Computed values

We ran hybrid DFT (HSE06) on the H-decorated V_Si near the SiO2/polar-face 4H-SiC interface (d = 0.7 Å into 4H-SiC, interface 1: SiO2/Si-face 4H-SiC(0001)) (remark: one site in one model; a metastable level; the passivant doesn't stay bonded at the defect; the defect moves or rebonds away from this site; includes a wider rearrangement of the stack; its depth differs with its charge; a broken-symmetry spin state; this method missed its lab check) and found that its ε(+2/+1) − E_VBM, 4H-SiC is 1.24 eV.

When a C dangling bond (backed by three Si) with added SH near the interface of Al2O3 on 4H-SiC(0001) (d = 1.1 Å into 4H-SiC, interface 2: Al2O3/C-face 4H-SiC(000-1)) is calculated with TASK (remark: one site in one model; a lower structure may be missing; the passivant doesn't stay bonded at the defect; the defect moves or rebonds away from this site; its depth differs with its charge; the same calculation in HSE06 missed its lab check), the ε(-1/-2) − E_VBM, 4H-SiC is 2.44 eV.